DFT results

compound, symmetry, system, expt., theory, result
MoZn7Ge8As12P4, P1, -, -, r2SCAN, calculated density 5.10 g/cc; formation energy with respect to competing phases 89 meV/atom; atomization energy per atom 3.14 eV atom⁻¹
MnTiSe5, P21/m, -, -, r²SCAN+rVV10, calculated density 5.44 g/cc; formation energy with respect to competing phases -1 meV/atom; atomization energy per atom 3.98 eV atom⁻¹
CaCl2-type Br2Ca, -, ISPIN = 1, "Br2Ca (Pnnm): density = 3.3 g/cm³ (298 K), cohesive energy = 259.9 kcal/mol", r2SCAN, calculated density 3.36 g/cc; atomization energy per atom 3.89 eV atom⁻¹
C2Cs2Pt, P-3m1, -, -, r2SCAN, calculated density 5.51 g/cc; formation energy with respect to competing phases -50 meV/atom; atomization energy per atom 4.63 eV atom⁻¹
Hg6TeTl2, C2/c, -, -, r²SCAN+rVV10, calculated density 11.28 g/cc; atomization energy per atom 1.37 eV atom⁻¹; density of states at the Fermi level 0.02 per eV per atom
As4Mo5, I4/m, -, -, r²SCAN+rVV10, calculated density 8.57 g/cc; formation energy with respect to competing phases -64 meV/atom; atomization energy per atom 5.02 eV atom⁻¹; density of states at the Fermi level 0.40 per eV per atom
CaMo2O4, I41/amd, -, -, r²SCAN+U, calculated density 5.51 g/cc
Cu7Ni3, R-3m, -, -, r2SCAN, calculated density 9.28 g/cc; formation energy with respect to competing phases 11 meV/atom; atomization energy per atom 4.10 eV atom⁻¹; density of states at the Fermi level 0.48 per eV per atom
Sr3Mg2O5, Immm, -, -, r2SCAN, calculated density 4.45 g/cc; formation energy with respect to competing phases 245 meV/atom; atomization energy per atom 5.03 eV atom⁻¹
N24OsSi17, Pm, ISPIN = 1, -, r2SCAN, calculated density 3.76 g/cc; atomization energy per atom 5.93 eV atom⁻¹
CoCuNiS4, Imma, -, -, r²SCAN+rVV10, calculated density 4.88 g/cc; formation energy with respect to competing phases -17 meV/atom; atomization energy per atom 4.27 eV atom⁻¹; density of states at the Fermi level 0.32 per eV per atom
BrLaS, Pbca, -, "density = 4.72 g/cm³ (CeSI type, orthorhombic, X-ray density)", r2SCAN, calculated density 4.66 g/cc; formation energy with respect to competing phases -14 meV/atom; atomization energy per atom 5.19 eV atom⁻¹
Sc3MoO6, Ia-3, -, -, r²SCAN+U, calculated density 4.52 g/cc; formation energy with respect to competing phases -12 meV/atom
As8O32PbSr3Zr4, C2/m, ISPIN = 1, -, r²SCANh, calculated density 4.50 g/cc
N6YZr4, C2/m, -, -, r²SCAN+rVV10, calculated density 6.10 g/cc; formation energy with respect to competing phases 128 meV/atom; atomization energy per atom 7.05 eV atom⁻¹; density of states at the Fermi level 0.18 per eV per atom
Hf2HgNi2, Cmmm, -, -, r2SCAN, calculated density 13.31 g/cc; formation energy with respect to competing phases 25 meV/atom; atomization energy per atom 4.93 eV atom⁻¹; density of states at the Fermi level 0.59 per eV per atom